* interstitial N at the coincidence interface of Al3Sc(111) with N-terminated TiN(111), one solute atom per 0.87 nm², matched at 1:4 surface cells, rotated by 0°, TiN strained by -3.4% and -3.4%: r2SCAN (remark: not checked against measurements; an idealized interface, with no sites tried inside the TiN; the conductor would break within itself first) free-surface segregation energy (interstitial, bulk Al$_{3}$Sc reference, solute on the Al$_{3}$Sc fracture face, negative = binding) -0.70 eV
* interstitial H at the coincidence interface of Al3Sc(111) with two sheets of graphene, one solute atom per 0.87 nm², matched at 3:16 surface cells, rotated by 30°, graphene strained by 1.8% and 1.8%: r2SCAN+rVV10 (remark: not checked against measurements; an idealized interface, with no sites tried inside the graphene) free-surface segregation energy from an interstitial site in bulk Al3Sc (negative if bound) (solute on the graphene fracture surface) 0.68 eV
* interstitial C segregated to the Al$_{3}$Sc(111)/WC-structured TaN(0001) interface with N termination of the TaN, one solute atom per 0.87 nm², matched at 1:4 surface cells, rotated by 0°, TaN strained by -1.6% and -1.6%: r2SCAN (remark: not checked against measurements; an idealized interface, with no sites tried inside the TaN; the conductor would break within itself first; the fracture surfaces are metastable) energy to move a solute from an interstitial site in bulk Al$_{3}$Sc to the TaN fracture surface (negative if bound) -0.06 eV